Calculated properties

According to PBEsol, the band of the antisymmetric Hf-O stretch of O bonded to two Al and Hf (mixed with the skeletal bend at Al bonded to six O; one mode per cell) at the reacting site after the step O-H* + O-HfCl3* → (O)2HfCl2* + HCl (earlier: HfCl4 binds at O-H and loses Cl as HCl) on hydroxyl-covered (0001) face of alpha-Al2O3 with 15.3 bridged OH groups/nm² (simulation cell of 1.4 nm²) (remark: such values missed their lab check in r2SCAN+rVV10; the product may have lower forms; less sure, as it couples to atoms that were held) has a harmonic frequency of 752 1/cm. At the HSE06 level, an adatom of C on free-standing monolayer 2H-MoTe2 (remark: the same atoms are lower as another defect; such sites, shapes and spins missed their lab check) shows a μ_spin, net, at charge +2 of 0.0 μ_B, a d_NN(C–Mo), q = +2 of 2.02 Å, a height of carbon above the surface atomic plane of the 2D layer (charge state +2) of 0.10 Å, a Bader partial charge on the C atom, cell charge +2 of -1.22 e, a μ_spin, net, at charge +1 of 1 μ_B and a d_NN(C–Mo), q = +1 of 2.03 Å. According to scalar-relativistic MP2, a pair of neutral Ca and I atoms in vacuum (lowest state identified, atoms colliding head-on, vs. initial relative kinetic energy) (remark: not checked against measurements) has an apsis of the collision at 1 eV of 2.104 Å, an apsis of the collision at 3 eV of 2.006 Å, an apsis of the collision at 10 eV of 1.795 Å, an apsis of the collision at 30 eV of 1.513 Å, an apsis of the collision at 100 eV of 1.171 Å and an apsis of the collision at 300 eV of 0.874 Å. At the r²SCAN level, 3C-SiC (F-43m) with Ga on 1.56% of the C sites (7.6×10²⁰ cm⁻³) (periodic array of neutral dopants, at the undoped r2SCAN lattice, no spin-orbit coupling) (remark: not checked against measurements) shows a M_tot per dopant of 1 μ_B, a magnetic moment of the gallium atom of 0.22 μ_B and a magnetic moment on the nearest neighbors of Ga of 0.16 μ_B. At the RPBE//rev-vdW-DF2 level, RuO3 adsorbed on Ru(0001) with an C precoverage of 3.9 nm⁻² (A = 1.02 nm²) (remark: the same calculation in rev-vdW-DF2 missed its lab check on clean surfaces; the layer rearranges into a higher form than its reference, and a lower one may exist; an adsorbed state may be short-lived; the search may have missed a lower arrangement of the layer) shows an adsorption energy, with more negative values meaning stronger binding of -2.44 eV and a change in E_ads with respect to the pristine surface (positive = less strongly bound) of 1.12 eV. According to r²SCAN, an O atom (bonded to 2 In, 1 Ga and 1 Zn at 1.86 to 2.24 Å) in amorphous InGaZnO4 of low density (5.53 g/cm³) (defect-free, quenched sample 5) (remark: such values missed their lab check; a learned potential made the glass) has a C_Q(¹⁷O) of -3.02 MHz and an EFG asymmetry parameter η of 0.08. According to LC-ωPBE-D3(BJ)/SMD//B3LYP-D4, F⁻-mediated splitting of Si(OH)3-OSiH3 (SiO2 model cluster) at its Si–O bond under aqueous conditions (1 M etchant, 3 more waters treated explicitly, associative channel) (remark: this method missed its lab check; the change with temperature is unreliable) has a log10 of the per-bond transition state theory rate in s⁻¹ at 80 °C in 1 M etchant of 1.0. According to transition-state theory on rev-vdW-DF2//r2SCAN+rVV10, HfCl4 adsorbed on a full inhibitor layer of trimethoxy(propyl)silane (bound by Si(nPr)(OMe)3 + H* → SiC5H13O2* + CH4O; 2.0 per nm²) on amorphous TiO2 with 4.1 OH per nm² (1.46 nm² cell, gas at 10 Pa) (remark: not checked against measurements; it binds more strongly between the inhibitors; one patch of a glass that a learned potential made; with estimated vibrations) has a base-10 logarithm of the equilibrium fractional coverage of the intact adsorbate at 250 °C, without reactions of -3.3. At the RPBE//rev-vdW-DF2 level, the reaction Pt(CH3)2(CO)2(g) + SiH4(g) → PtSi(s) + 2 CO(g) + 2 H2(g) + 2 CH3(g) (remark: this method missed its lab check, putting depositions too far uphill) shows an electronic reaction energy ΔE_r of 2.76 eV, a free energy change of the reaction at 200 °C, 1 bar of each gas of -0.08 eV, a free energy change of the reaction at 300 °C, 1 bar of each gas of -0.59 eV and a free energy change of the reaction at 400 °C, 1 bar of each gas of -1.10 eV. According to transition-state theory with Eckart tunneling on PW6B95-D3(BJ)//ωB97X-D3(BJ), the gas-phase reaction HfI4 + C6H5OH → Hf(OC6H5)I3 + HI (second reactant: a molecular model of a phenolic hydroxyl; surface modeled: an oxidised carbon mask, or a resist) (remark: not checked against measurements) has a log10 rate constant (cm3 molecule-1 s-1, 100 °C, high-P limit) of -16.4, a log10 rate constant (cm3 molecule-1 s-1, 200 °C, high-P limit) of -16.0, a log10 rate constant (cm3 molecule-1 s-1, 300 °C, high-P limit) of -15.7 and a log10 rate constant (cm3 molecule-1 s-1, 400 °C, high-P limit) of -15.5. According to rev-vdW-DF2//r2SCAN+rVV10, the etch reaction 1/2 Ga2O3(s) + 3 HCl(g) + NH3(g) → GaCl3(NH3)(g) + 1.5 H2O(g) of bulk solid phase of Ga2O3 (C2/m) (remark: only r2SCAN+rVV10 has a lab check's verdict) has an overall reaction energy per removed atom of -1.47 eV. According to ωB97X-D3(BJ), gaseous RhCp(CO)(NCMe)⁻ (doublet, rearranged, anion of: (acetonitrile)(carbonyl)(cyclopentadienyl)rhodium) has a Hirshfeld charge q(Rh) of 0.21 e and an unpaired spin population on rhodium from Hirshfeld analysis of 0.24.